## wurtzite AlN, boron dopant on an aluminum site, charge +1, spin 1/2, about Cs symmetry, nucleus: Al with 4 N at 1.87 to 1.90 Å, 1.9 Å from the atom with the most spin
r2SCAN on HSE06 geometries results
quadrupole coupling eQVzz/h of ²⁷Al: 5.10 MHz
net spin on the atom (in its Voronoi cell): 0.000 electrons

## α-Al₂O₃, iron in an interstitial position, charge 0, spin 1, about S6 symmetry, nucleus: Al with 6 O at 1.87 to 2.05 Å and 1 Fe at 2.13 Å, 2.13 Å from the atom with the most spin, mean of 2 alike
HSE06 hybrid DFT results
quadrupole coupling eQVzz/h of ²⁷Al: -10.8 MHz
field-gradient asymmetry η: 0.00
net spin on the atom (in its Voronoi cell): -0.030 electrons
net s spin on the atom (in its PAW sphere): -0.013 electrons
net p spin on the atom (in its PAW sphere): -0.011 electrons
net d spin on the atom (in its PAW sphere): -0.004 electrons